The band of the bend of SiH bonded to three Si (8 modes per cell) at the reacting site before the step Si-H* + Hf(OMe)4 → Si-Hf(OMe)3* + MeOH on 2×1-reconstructed (100) face of silicon with one hydrogen atom chemisorbed on every dimer atom (simulation cell of 1.2 nm²) was studied in rev-vdW-DF2 (remark: not checked against measurements), where its infrared intensity (per cell, field normal to the surface) equals 0.8 km/mol.